First-principles data

When the (11-21) GeTa2V3 surface (#194) is calculated with r²SCAN, the surface energy γ is 2.6 J m⁻². When the (11-26) surface of Zr2MnFe3 (R-3m) is calculated with r²SCAN, the surface energy γ is 2.4 J m⁻². When the (11-20) Br4Rb6S surface (#167) is calculated with r²SCAN+rVV10 (remark: perhaps lowered by a distortion), the surface energy γ is 0.3 J m⁻². We ran r²SCAN on the (331) Bi2O7Ru2 pyrochlore surface and found that its surface energy γ is 0.9 J m⁻². When the (10-11) Hf2NTl surface (#194) is calculated with r²SCAN, the surface energy γ is 1.4 J m⁻². When the (210) CNb2 surface (#227) is calculated with r²SCAN, the surface energy γ is 2.8 J m⁻². We ran r²SCAN on the (112) AgAlO4Zn2 surface (#121) and found that its surface energy γ is 1.2 J m⁻². We ran r²SCAN on the (1-12) Ni2O9V4 surface (#2) and found that its surface energy γ is 1.2 J m⁻².